With DFT-r2SCAN, we obtain for Ni5As5Te3 (C2/m) a formation energy per atom of -0.15 eV atom⁻¹.